## yttrium aluminum oxide (Y₄Al₂O) in I4/mmm, #139, (100) surface plane, 4.5 Å thick
MACE-MPA-0 (machine-learned potential) results
surface formation energy: 0.88 J m-2

## Hf₂CN in P4/nmm, #129, (100) surface plane, 4.8 Å thick
HSE03+SOC results
remark: doubtful: it includes the strain energy of another functional's geometry
surface formation energy: 3.67 J m-2

## barium chromium sulfide (BaCrS₂) in P4/nmm, #129, (100) surface plane, 11.4 Å thick
PBEsol results
net spin moment: 1.00 μB per atom

## beryllium cadmium selenide (BeCdSe₂) in Pmc2₁, #26, (010) surface plane, 20.9 Å thick
HSE12s results
calculated band gap Eg: 2.67 eV

## beryllium copper silver chloride (BeCuAgCl₄) in I-4, #82
PBEsol+U results
mh* (harmonic average over directions): 1.251 m_0

## Ta₃Nb₈ intermetallic in C2/m, #12, neutral tantalum antisite on the niobium site (Ta_Nb) (next to 3 Nb and 5 Ta), 33-atom supercell, Ta-rich conditions
PBEsol results
E_f: 0.01 eV

## Ru₂CoCuAl₂ intermetallic in P4/mmm, #123, (110) surface plane, 6.1 Å thick
HSE06 results
remark: doubtful
net spin moment: 0.64 μB per atom

## akimotoite (MgSiO3) in R-3, Hf substituting for Mg, 1 in 14
HSE06 results
remark: doubtful
energy of substitution: 5.21 eV